Computed values

Si2BAs (#122) by r2SCAN meta-GGA -> energy above the ground-state hull 20 meV atom⁻¹, atomisation energy per atom 4.69 eV per atom, density 3.63 g/cm^3
TiIrGe (P-62c) by r2SCAN meta-GGA -> formation energy -0.78 eV per atom
spinel CuFeCr4S8 by r2SCAN meta-GGA -> saturation magnetization 0.34 T; vs experiment: Fe0.5Cu0.5Cr2S4 (alloy, cation-ordered spinel, F-43m): saturation moment per atom 0.247 μB (298 K, room temperature, not low-temperature saturation, vibrating sample magnetometer)
BaSrGeSe4 (#11) by r²SCAN+rVV10 shifted to the HSE06 gap -> static refractive index n(0) 2.37, ion-clamped dielectric constant 5.61, index of refraction n for 589 nm light 2.52, birefringence Δn at long wavelengths 0.040, optical birefringence at 589 nm 0.061, photon energy at which the direct absorption coefficient reaches 1 μm⁻¹ 2.53 eV
K3Tl3MnO8 (#166) by r²SCAN with spin–orbit coupling -> MAE density 0.074 MJ/m³, magnetic anisotropy ΔE 0.11 meV per magnetic atom
Fe6GeSi (#123) by r2SCAN meta-GGA -> elastic stiffness constant C11 224 GPa, elastic stiffness constant C12 142 GPa, elastic stiffness constant C13 145 GPa, elastic stiffness constant C33 220 GPa, elastic stiffness constant C44 120 GPa, elastic stiffness constant C66 119 GPa
Sr2PdCu3Sn4 (#115) by r2SCAN meta-GGA -> ε1 at 633 nm -9.6, imaginary part of the dielectric function at 633 nm 9.8
Nb6IrGa (#200) by r2SCAN meta-GGA -> calculated bandgap 0.00 eV
Li2Y2Ge3 (#63) by r2SCAN meta-GGA -> number of 4d electrons per yttrium atom in filled states 2.1, occupied Y 4d band centre relative to EF -2.43 eV, number of 4s electrons per germanium atom in filled states 1.4, occupied Ge 4s band centre relative to EF -8.73 eV, number of 4p electrons per germanium atom in filled states 3.2, occupied Ge 4p band centre relative to EF -2.63 eV
Hf3Al4C6 (#166) by r2SCAN meta-GGA -> number of 5d electrons per hafnium atom in filled states 2.7, number of 3p electrons per aluminum atom in filled states 1.5, number of 2p electrons per carbon atom in filled states 3.7, occupied C 2p band centre relative to EF -2.87 eV
C7H5NO3S (#14) by r²SCAN+rVV10 -> electron band mass 13.00 m_e
Fr3Br2F (#63) by r²SCAN+rVV10 -> energy above the ground-state hull 54 meV atom⁻¹, density 5.68 g/cm^3, ΔHf (incl. SOC) -2.220 eV per atom